DFT results

Formula, Space group, Case, Theory, Isotropic ¹³C hyperfine coupling a [MHz], Axial ¹³C hyperfine coupling b (A∥ = a + 2b) [MHz], Net spin on the atom (in its Voronoi cell) [electrons], Net s spin on the atom (in its PAW sphere) [electrons], Net p spin on the atom (in its PAW sphere) [electrons]
4H-silicon carbide, "P6_3mc, hexagonal", "C_Si-V_Si pair, 4H polytype, charge -2, spin 1, on the hexagonal site of Si and the quasi-cubic site of Si, about C1 symmetry, nucleus: C with 4 Si at 1.87 to 1.90 Å, 2.92 Å from the atom with the most spin, mean of 2 alike", DFT-HSE06, 10.5, 1.73, 0.032, 0.003, 0.017
diamond (carbon), -, "Cu_C defect, charge -1, spin 1, about C2v symmetry, nucleus: C with 3 C at 1.47 to 1.50 Å and 1 Cu at 1.77 Å, 1.77 Å from the atom with the most spin, mean of 2 alike", DFT-HSE06, 7.71, 8.07, 0.127, 0.005, 0.081